| Crystal | System | Theory | Remark | kt2 (electromechanical coupling) [%] |
|---|---|---|---|---|
| cation-deficient wurtzite AlN with 4.17% of cation sites vacant to compensate Si on 12.5% of cation sites | zero pressure, one Al40Si6N48 SQS | r2SCAN | the same calculation in r2SCAN+rVV10 missed its lab check | 6.4 |